a-InGaZnO4 at a low density of 5.24 g/cm³, O atom (bonded to 1 In and 2 Ga; 2.70 Å from the defect) at interstitial H (charge +1; as a hydroxyl; nearest metals Ga at 2.5 Å, Zn at 2.7 Å, In at 2.9 Å, Ga at 3.0 Å and In at 3.0 Å) by HSE06 on r2SCAN geometries (remark: such values missed their lab check; a learned potential made the glass) => C_Q(¹⁷O) 6.02 MHz
amorphous In-Ga oxide (In:Ga = 1:2), O atom (bonded to 2 In and 1 Ga at 1.80 to 2.15 Å), defect-free, quenched sample 1 by DFT (r2SCAN) (remark: such values missed their lab check; a learned potential made the glass) => C_Q(¹⁷O) 4.61 MHz, asymmetry η_Q of the quadrupole coupling tensor 0.82
amorphous gallium-zinc oxide (1:1 Ga:Zn), O atom (bonded to 1 Ga and 2 Zn; 2.80 Å from the defect) at an O vacancy holding one H (charge +1; as H on metal; the missing O was bonded to 2 Ga and 2 Zn; nearest metals Zn at 1.6 Å, Zn at 1.9 Å, Ga at 3.1 Å, Zn at 3.1 Å and Ga at 3.2 Å) by HSE06 on r2SCAN geometries (remark: such values missed their lab check; a learned potential made the glass; includes a lasting rearrangement of the glass) => C_Q(¹⁷O) 5.87 MHz
amorphous phase of In-Ga-Zn-O with 2:1:2 cation stoichiometry, O atom (bonded to 3 In and 1 Ga; 2.82 Å from the defect) at interstitial H (charge -1; as H on metal; nearest metals Zn at 1.8 Å, In at 1.8 Å, Zn at 3.0 Å, Ga at 3.0 Å and In at 3.0 Å) by LAK on r2SCAN geometries (remark: such values missed their lab check; a learned potential made the glass; usually not the lowest form at this charge; includes a lasting rearrangement of the glass) => C_Q(¹⁷O) -2.47 MHz
amorphous phase of In-Ga-Zn-O with 5:1:3 cation stoichiometry, O atom (bonded to 4 In; 2.81 Å from the defect) at interstitial H (charge -1; as H on metal; nearest metals In at 2.0 Å, In at 2.1 Å, In at 2.3 Å, Zn at 2.8 Å and Ga at 3.4 Å) by LAK on r2SCAN geometries (remark: such values missed their lab check; a learned potential made the glass; usually not the lowest form at this charge) => C_Q(¹⁷O) -2.78 MHz
amorphous phase of In-Ga-Zn-O with 3:1:2 cation stoichiometry, O atom (neighbours Ga at 1.82 Å (which has 4 O), Zn at 1.93 Å (4 O), Zn at 1.97 Å (4 O); 3.84 Å from the defect) at an O vacancy holding one H (charge -1; as H on metal; the missing O was bonded to 2 In and 1 Ga; nearest metals Ga at 1.8 Å, In at 2.2 Å, In at 2.4 Å, Ga at 3.4 Å and Zn at 3.5 Å) by DFT (r2SCAN) (remark: such values missed their lab check; a learned potential made the glass; it may ionize in a larger cell; metals trap two of the electrons, and in HSE06 such forms are almost never as stable as charge +1) => C_Q(¹⁷O) 4.73 MHz, asymmetry η_Q of the quadrupole coupling tensor 0.62
amorphous In-Ga-Zn oxide (In:Ga:Zn = 2:1:1), O atom (bonded to 2 In and 1 Zn at 1.85 to 2.16 Å), defect-free, quenched sample 7 by LAK on r2SCAN geometries (remark: such values missed their lab check; a learned potential made the glass) => C_Q(¹⁷O) 3.98 MHz
amorphous indium-zinc oxide (1:3 In:Zn), O atom (bonded to 3 In and 1 Zn; 3.86 Å from the defect) at an O vacancy holding two H (charge 0; as two H on metals; the missing O was bonded to 3 In and 1 Zn; nearest metals In at 2.1 Å, Zn at 2.1 Å, In at 2.2 Å, In at 2.6 Å and Zn at 2.9 Å) by LAK on r2SCAN geometries (remark: such values missed their lab check; a learned potential made the glass) => C_Q(¹⁷O) -3.88 MHz
amorphous phase of In-Ga-Zn-O with 1:2:1 cation stoichiometry, O atom (bonded to 1 In and 2 Ga at 1.80 to 2.11 Å), defect-free, quenched sample 3 by r2SCAN with semicore states (remark: such values missed their lab check; a learned potential made the glass) => C_Q(¹⁷O) 4.74 MHz
amorphous Ga2O3, O atom (bonded to 3 Ga; 2.48 Å from the defect) at an O vacancy (charge +2; the missing O was bonded to 3 Ga; nearest metals Ga at 2.3 Å, Ga at 2.4 Å, Ga at 2.7 Å, Ga at 3.0 Å and Ga at 3.3 Å) by LAK on r2SCAN geometries (remark: such values missed their lab check; a learned potential made the glass) => C_Q(¹⁷O) 4.92 MHz
amorphous In-Ga-Zn oxide (In:Ga:Zn = 1:1:4), O atom (bonded to 2 In and 2 Zn; 2.65 Å from the defect) at an O vacancy holding two H (charge 0; as two H on metals; the missing O was bonded to 4 Zn; nearest metals Zn at 1.9 Å, Zn at 2.0 Å, Zn at 2.1 Å, Zn at 2.1 Å and Zn at 3.7 Å) by LAK on r2SCAN geometries (remark: such values missed their lab check; a learned potential made the glass; includes a lasting rearrangement of the glass) => C_Q(¹⁷O) -2.28 MHz
amorphous In-Ga-Zn oxide (In:Ga:Zn = 3:1:1), O atom (bonded to 2 Ga and 1 Zn; to 2 In, 1 Ga and 1 Zn without the defect; 2.32 Å from the defect) at interstitial H (charge -1; as H on metal; nearest metals In at 1.9 Å, In at 1.9 Å, Ga at 2.7 Å, Zn at 3.0 Å and Zn at 3.0 Å) by HSE06 on r2SCAN geometries (remark: such values missed their lab check; a learned potential made the glass; usually not the lowest form at this charge; includes a lasting rearrangement of the glass) => C_Q(¹⁷O) 5.19 MHz
amorphous phase of In-Ga-Zn-O with 5:1:6 cation stoichiometry, O atom (bonded to 3 In and 1 Zn at 1.99 to 2.26 Å), defect-free, quenched sample 2 by r2SCAN with semicore states (remark: such values missed their lab check; a learned potential made the glass) => C_Q(¹⁷O) 3.23 MHz
amorphous phase of In-Ga-Zn-O with 1:1:2 cation stoichiometry, O atom (bonded to 1 Ga and 3 Zn at 1.86 to 2.02 Å), defect-free, quenched sample 5 by r2SCAN with semicore states (remark: such values missed their lab check; a learned potential made the glass) => C_Q(¹⁷O) 2.98 MHz
In2O3 with an amorphous structure, O atom (bonded to 4 In; to 3 In without the defect; 2.77 Å from the defect) at an O vacancy (charge +2; the missing O was bonded to 4 In; nearest metals In at 2.2 Å, In at 2.3 Å, In at 2.3 Å, In at 2.7 Å and In at 3.6 Å) by HSE06 on r2SCAN geometries (remark: such values missed their lab check; a learned potential made the glass; includes a lasting rearrangement of the glass) => C_Q(¹⁷O) -1.30 MHz
amorphous indium-gallium oxide (3:1 In:Ga), O atom (bonded to 2 In and 1 Ga; 3.35 Å from the defect) at interstitial H (charge -1; as a hydroxyl; nearest metals Ga at 2.4 Å, Ga at 2.5 Å, In at 2.7 Å, Ga at 2.8 Å and In at 3.0 Å) by DFT (r2SCAN) (remark: such values missed their lab check; a learned potential made the glass; it may ionize in a larger cell; metals trap two of the electrons, and in HSE06 such forms are almost never as stable as charge +1; includes a lasting rearrangement of the glass; the sign means little, as η is near 1) => C_Q(¹⁷O) 4.45 MHz, asymmetry η_Q of the quadrupole coupling tensor 0.95
amorphous phase of In-Ga-Zn-O with 10:1:1 cation stoichiometry, O atom (bonded to 3 In; 2.70 Å from the defect) (the higher in coupling of 2 such) at an O vacancy (charge 0; the missing O was bonded to 3 In; nearest metals In at 1.8 Å, In at 2.3 Å, In at 2.3 Å, In at 3.1 Å and In at 3.6 Å) by HSE06 on r2SCAN geometries (remark: such values missed their lab check; a learned potential made the glass; it may ionize in a larger cell) => C_Q(¹⁷O) 6.43 MHz
amorphous phase of In-Ga-Zn-O with 1:3:6 cation stoichiometry, O atom (bonded to 1 Ga and 3 Zn; 3.24 Å from the defect) at an O vacancy (charge 0; the missing O was bonded to 1 Ga and 3 Zn; nearest metals Zn at 1.4 Å, Zn at 1.6 Å, Zn at 2.0 Å, Ga at 2.5 Å and Zn at 2.9 Å) by LAK on r2SCAN geometries (remark: such values missed their lab check; a learned potential made the glass) => C_Q(¹⁷O) -4.73 MHz
amorphous phase of In-Ga-Zn-O with 2:2:1 cation stoichiometry, O atom (bonded to 2 In, 1 Ga and 1 Zn; 3.82 Å from the defect) at interstitial H (charge -1; as a hydroxyl; nearest metals In at 2.5 Å, In at 2.7 Å, Ga at 2.8 Å, In at 2.8 Å and In at 2.9 Å) by LAK on r2SCAN geometries (remark: such values missed their lab check; a learned potential made the glass; metals trap two of the electrons, and in HSE06 such forms are almost never as stable as charge +1) => C_Q(¹⁷O) -3.14 MHz
amorphous indium-gallium oxide (1:1 In:Ga), O atom (bonded to 3 In and 1 Ga at 1.93 to 2.39 Å), defect-free, quenched sample 2 by HSE06 on r2SCAN geometries (remark: such values missed their lab check; a learned potential made the glass) => C_Q(¹⁷O) -1.41 MHz
amorphous In-Ga-Zn oxide (In:Ga:Zn = 4:1:1), O atom (bonded to 1 In, 1 Ga and 1 Zn at 1.84 to 2.05 Å), defect-free, quenched sample 3 by DFT (r2SCAN) (remark: such values missed their lab check; a learned potential made the glass) => C_Q(¹⁷O) 5.73 MHz, asymmetry η_Q of the quadrupole coupling tensor 0.48
amorphous indium-zinc oxide (1:5 In:Zn), O atom (bonded to 2 In and 2 Zn at 1.96 to 2.18 Å), defect-free, quenched sample 1 by HSE06 on r2SCAN geometries (remark: such values missed their lab check; a learned potential made the glass) => C_Q(¹⁷O) 1.74 MHz
amorphous indium-zinc oxide (1:1 In:Zn), O atom (bonded to 1 In and 3 Zn; 2.87 Å from the defect) at interstitial H (charge -1; as H on metal; nearest metals Zn at 1.7 Å, In at 1.9 Å, Zn at 2.5 Å, Zn at 3.2 Å and In at 3.3 Å) by LAK on r2SCAN geometries (remark: such values missed their lab check; a learned potential made the glass; usually not the lowest form at this charge) => C_Q(¹⁷O) 2.52 MHz
amorphous In-Ga-Zn oxide (In:Ga:Zn = 1:3:2), O atom (bonded to 1 In, 1 Ga and 1 Zn; 3.57 Å from the defect) at interstitial H (charge -1; as H on metal; nearest metals Zn at 1.7 Å, Zn at 2.1 Å, Ga at 2.5 Å, In at 3.2 Å and Zn at 3.4 Å) by HSE06 on r2SCAN geometries (remark: such values missed their lab check; a learned potential made the glass; usually not the lowest form at this charge) => C_Q(¹⁷O) 5.26 MHz
amorphous indium-zinc oxide (1:2 In:Zn), O atom (bonded to 4 Zn; 3.07 Å from the defect) at interstitial H (charge -1; as a hydroxyl; nearest metals In at 2.6 Å, Zn at 2.7 Å, In at 2.8 Å, Zn at 2.8 Å and Zn at 2.9 Å) by DFT (r2SCAN) (remark: such values missed their lab check; a learned potential made the glass; metals trap two of the electrons, and in HSE06 such forms are almost never as stable as charge +1; includes a lasting rearrangement of the glass) => C_Q(¹⁷O) 2.33 MHz, asymmetry η_Q of the quadrupole coupling tensor 0.08